When orthorhombic intermetallic NaHg (No. 63) is calculated with r²SCAN, the states at Fermi level with spin-orbit coupling is 0.35 per eV per atom.
We ran r²SCAN on tetragonal indium tin sulfide (InSn₄S₅) (No. 87) and found that its states at Fermi level with spin-orbit coupling is 0.17 per eV per atom.
We ran r²SCAN on tetragonal intermetallic Tm₂Ni₂Sn (No. 127) and found that its states at Fermi level with spin-orbit coupling is 0.54 per eV per atom.
When monoclinic La₄Sb₂AsP (No. 10) is calculated with r2SCAN+rVV10, the states at Fermi level with spin-orbit coupling is 0.07 per eV per atom.
We ran r²SCAN on Zr3NiPtCuAl3 (P-6) and found that its states at Fermi level with spin-orbit coupling is 0.41 per eV per atom and its cohesive energy with spin-orbit coupling is 5.35 eV/atom.
When monoclinic intermetallic Ca₃Zn₂Bi₄ (No. 12) is calculated with r2SCAN+rVV10, the states at Fermi level with spin-orbit coupling is 0.20 per eV per atom.
When trigonal calcium europium gold antimonide (CaEuAu₂Sb₂) (No. 156) is calculated with r2SCAN+rVV10, the states at Fermi level with spin-orbit coupling is 0.08 per eV per atom.
We ran r²SCAN on tetragonal intermetallic WPd₂Ag (No. 123) and found that its states at Fermi level with spin-orbit coupling is 0.47 per eV per atom.
When Hf2Al (P63/mmc) is calculated with r²SCAN, the states at Fermi level with spin-orbit coupling is 0.78 per eV per atom and the cohesive energy with spin-orbit coupling is 5.52 eV/atom.
When tetragonal intermetallic Mg₁₂AuIn₃ (No. 123) is calculated with r²SCAN, the states at Fermi level with spin-orbit coupling is 0.35 per eV per atom.
When Nb5Ru6Au (Immm) is calculated with r²SCAN, the states at Fermi level with spin-orbit coupling is 0.84 per eV per atom.
We ran r²SCAN on BiO2 (I41/amd) and found that its states at Fermi level with spin-orbit coupling is 0.22 per eV per atom.